Simulation summary

When O-site N (site 5 of 7) in LaTi3O7 (P2_1/m) (1 out of 28) is calculated with WC, the DOS within ~0.4 eV of E_F is 0.223 states/eV per atom.

We ran MS-B86bl on Si-site As (site 1 of 3) in Mn11Si5 (Pm-3m) (1 out of 10) and found that its DOS within ~0.4 eV of E_F is 0.576 states/eV per atom, its spin polarisation of the electronic states near the Fermi level is -50.87 %, its net spin magnetisation per cell is 20.98 Bohr magnetons and its maximum local spin moment is 1.669 Bohr magnetons.

When SrYAu2Zn2 (C2/m) is calculated with HSE06, the DOS within ~0.4 eV of E_F is 0.552 states/eV per atom.

We ran r2SCAN on a neutral Pd-on-Ag antisite in PdAg2GaF6 (P-1) (30-atom cell) (remark: doubtful: the average over energy may be far from the value at the Fermi level itself, and can even change the other way) and found that its DOS within ~0.4 eV of E_F is 0.382 states/eV per atom.

When Se-site As in CeSeH (P6_3/mmc) (1 out of 8) is calculated with PBEsol, the DOS within ~0.4 eV of E_F is 2.234 states/eV per atom, the spin polarisation of the electronic states near the Fermi level is 75.91 %, the net spin magnetisation per cell is 6.876 Bohr magnetons and the maximum local spin moment is 0.757 Bohr magnetons.

We ran v2-sregTM on In-site Sn (site 4 of 6) in Au5Ag2In6Sb2 (P1) (1 out of 12) and found that its DOS within ~0.4 eV of E_F is 0.327 states/eV per atom.

We ran r²SCAN-L on NbMoPt4 (Pmmm) and found that its DOS within ~0.4 eV of E_F is 0.620 states/eV per atom.

When Ga-site Fe in Ni2GaO4 (I4_1/amd) (1 out of 4) is calculated with PBEsol, the DOS within ~0.4 eV of E_F is 0.596 states/eV per atom, the spin polarisation of the electronic states near the Fermi level is 53.85 %, the net spin magnetisation per cell is 16.69 Bohr magnetons and the maximum local spin moment is 3.368 Bohr magnetons.